First-principles data

When the recoil ejection of OH from the surface of Si0.5Ge0.5(100), with OH on each dimer's Si and H on its Ge, on alternate sides of the row (kick along the outward normal to the group OH as a whole, which has 1 O-Si bond to the surface and whose O lies 0.57 Å below the highest atom, 1.22 nm² cell at 0 K) is calculated with r2SCAN molecular dynamics (remark: not checked against measurements), the estimated kinetic energy of outward center-of-mass motion of escaped OH for a recoil of 5.792 eV is 0.20 eV and the estimated kinetic energy of outward center-of-mass motion of escaped OH for a recoil of 6.905 eV is 1.53 eV.